Calculated properties

At the MACE-MPA-0 (machine-learned potential) level, Sr2BiNbO6 (C2/m) shows a ΔH_f of -2.59 eV atom⁻¹.
At the DFT-PBEsol level, LuMn2Sn2 (I4/mmm) (remark: not the ground state) shows a magnetization M of 0.00 μB/atom.
According to DFT-PBEsol, SbAlF6 (R-3) has a volume of 14.3 Å³ per atom.
According to SOGGA11, Zr2AuIn3 (R-3m) (on the lattice of Zr2AuAl3) has a density of states N(E) averaged over approximately E_F ± 0.2 eV of 0.432 states/eV per atom.
According to DFT-r2SCAN, Ni2AuZn (I4/mmm) (-1.5% biaxial strain in the (001) plane) has a volume of 12.8 Å³ per atom.
According to DFT-PBE, LaVRhSn4 (Pnma) has an a-axis lattice constant of 19.28 Å, a lattice constant b of 4.681 Å and a cell parameter along the c axis of 7.143 Å.
At the DFT-r2SCAN level, NiZrGeAs (P4/nmm) (remark: doubtful: it includes the strain energy of another functional's geometry) shows a ΔH_f of -0.75 eV atom⁻¹.
At the DFT (LDA) level, YCuZnGe2 (I4mm) shows a density of states N(E) averaged over approximately E_F ± 0.2 eV of 0.292 states/eV per atom.